DFT results

We ran PBEsol ΔSCF on r2SCAN+rVV10 geometries on a surface O atom (bonded to 2 Hf, and to Hf of the adsorbate; 0.2 Å below the adsorbate-free surface's top heavy atom) beside the adsorbed product of the step O-H* + O-Hf(C5H5)(NMe2)2* → (O)2Hf(C5H5)(NMe2)* + HNMe2 (earlier: HfCp(NMe2)3 binds at O-H and loses NMe2 as HNMe2) on OH-terminated m-HfO$_2$(001) (7.6 bridging OH nm⁻²) (0.95 nm⁻² coverage) (remark: its lab check passed, but had no case like this; the product may have lower forms) and found that its O 1s core ionization energy (relative to the vacuum level of the surface with no adsorbate, calibrated using one experimental peak) is 535.89 eV and its ΔBE(O 1s) vs. the substrate peak is 0.48 eV.

When a surface O atom (bonded to Si, and to N of the adsorbate; 0.1 Å above the adsorbate-free surface's top heavy atom) beside reacted atomic N (turned into NH (with H from the slab, on O)) on α-cristobalite SiO2(101) with 4.9 single silanols per nm² (coverage 0.61 per nm²) is calculated with PBEsol ΔSCF on r2SCAN+rVV10 geometries (remark: its lab check passed, but had no case like this; other products may be lower), the O 1s core ionization energy (relative to the vacuum level of the surface with no adsorbate, calibrated using one experimental peak) is 539.73 eV and the ΔBE(O 1s) vs. the substrate peak is 1.79 eV.